Q: What does HSE06 give for the W<sub>Zr</sub> defect in Zr<sub>3</sub>O (R-3c) (doped with 4.17% tungsten)?
A: The electronic density of states near the Fermi level (within about 0.4 eV) is 0.405 states/eV per atom.

Task: estimate the HSE06 result for the Sc<sub>Nb</sub> defect (4-fold site) in γ-Nb<sub>4</sub>N<sub>3</sub> (site fraction 1/20).
Answer: electronic density of states near the Fermi level (within about 0.4 eV) 0.335 states/eV per atom